First-principles data

Mn$_4$FeGe$_3$ (P-31m), (10-12) surface plane, slab: large / BEEF-vdW, on RPBE's structures / E$_{ads}$(O) from BEEF-vdW -0.74 eV
half-Heusler LuPtSb (F-43m), (110) surface / BEEF-vdW, on RPBE's structures / E$_{ads}$(O) from BEEF-vdW -1.16 eV / BEEF-vdW adsorption energy of OOH 1.72 eV / oxygen adsorption energy minus OOH adsorption energy calculated with the BEEF-vdW functional -2.88 eV
B19 MoRh, (001) surface plane / BEEF-vdW, on RPBE's structures / E$_{ads}$(O) from BEEF-vdW -0.96 eV / E$_{ads}$(N) from BEEF-vdW -0.93 eV / ΔE_N* − ΔE_O* from BEEF-vdW 0.03 eV